Calculated properties

compound; symmetry; functional; remark; magnetic moment [μB/atom]; lab value
AuKBr3; C2/m, No. 12; r2SCAN+rVV10; -; 0.00; -
Pb2AuCoTh2; I-42d, No. 122; r2SCAN meta-GGA; -; 0.00; -
NbNi8; I4/mmm; r2SCAN meta-GGA; -; 0.27; -
PtCuKCl6; R3, No. 146; r2SCAN+rVV10; -; 0.00; -
Fe2NaCl7; C2/c, No. 15; r2SCAN+U+rVV10; -; 0.00; -
NaBaBO3; C2/m; r2SCAN meta-GGA; -; 0.00; -
AlLi2KH6; I4/mmm, No. 139; r2SCAN meta-GGA; -; 0.00; -
BiAgCa2; P2_1/m, No. 11; r2SCAN+rVV10; -; 0.00; -
In2Tl5Cs7; Cm, No. 8; DFT (PBE); -; 0.00; -
Be6Cr6Hf; Immm, No. 71; r2SCAN meta-GGA; -; 0.00; -
PdTe2; P-3m1, No. 164; DFT (PBE); -; 0.00; -
BiPd2Gd; Fm-3m, No. 225; r2SCAN meta-GGA; -; 0.00; -
Sr4O9P2; I-42m, No. 121; r2SCAN meta-GGA; -; 0.00; -
HgMoO4; C2/c; r2SCANh; -; 0.00; -
GaAgCs2F6; R-3m, No. 166; r2SCAN meta-GGA; -; 0.00; -
LaLuO2F2; P21; HSE06 hybrid DFT; -; 0.00; -
CuAu-type PtNi; -; r2SCAN meta-GGA; -; 0.65; PtNi (disordered, Fm-3m): saturation moment per atom = 0.25 μB (disordered, vibrating sample magnetometer)
Al6ZnTi3; Cmmm, No. 65; r2SCAN meta-GGA; -; 0.00; -
SnKCl3; P2_13, No. 198; r2SCAN+rVV10; -; 0.00; -
MoK2Br4F2; I4/mmm, No. 139; r2SCAN+rVV10; -; 0.00; -
Ti2Se; R3m, No. 160; r2SCAN+D4; -; 0.00; -
Zn2Au4Pr; I4/mmm, No. 139; r2SCAN meta-GGA; 4f moments left out; 0.00; -
tetragonal TiH2; -; r2SCAN meta-GGA; -; 0.00; -
ScLaOSe2; P2_1/m, No. 11; r2SCAN+rVV10; -; 0.00; -
FeCa2O4; P31m, No. 157; r2SCAN+U; -; 0.00; -
SrCaPb; R-3m; r2SCAN meta-GGA; -; 0.00; -
CeBiNSe2; P4/nmm; r2SCAN+rVV10; -; 0.00; -
Al3LiCs2F12; R-3m, No. 166; r2SCAN meta-GGA; -; 0.00; -
TlYNa2; Fm-3m, No. 225; r2SCAN meta-GGA; -; 0.00; -
MnZrSi; P-62m, No. 189; r2SCAN meta-GGA; -; 0.89; -
I5Br2Cl; P1; r2SCAN+D4; -; 0.00; -
Sn2Ir2Sc; P-3m1, No. 164; r2SCAN meta-GGA; -; 0.00; -